Simulation summary

Y6BS5 (C2/m) by r²SCAN => unit-cell parameter a 6.767 Å, lattice parameter b 11.71 Å, unit-cell edge length c 6.765 Å, density 4.630 g/cm^3, mean nearest-neighbour (NN) spacing 2.663 Å, lattice angle β of the conventional cell 109.5 °